crystal; symmetry; case; theory; remark; result
Np4S3O; Pm-3m, cubic; -; HSE06 hybrid DFT; -; "density of electronic states g(E) within roughly 0.4 eV on either side of the Fermi level 0.557 states/eV per atom; spin polarization around the Fermi energy 48.81 %; max. atomic spin moment m_s 3.596 Bohr magnetons"
WNb2TaS8; Imm2, orthorhombic; neutral Va_S center (site 1 of 4), 24 atoms/cell; HSE06+D3(BJ); doubtful: the cells may differ in a second way, such as a distortion that only some of them made, so their differences needn't come from the stated change; density of electronic states g(E) within roughly 0.4 eV on either side of the Fermi level 0.337 states/eV per atom
RhY2Si2; C2/m, monoclinic; -; HISS; -; density of electronic states g(E) within roughly 0.4 eV on either side of the Fermi level 0.448 states/eV per atom
PtIr2; P-3m1, trigonal; -; DFT (PBEsol); -; density of electronic states g(E) within roughly 0.4 eV on either side of the Fermi level 1.159 states/eV per atom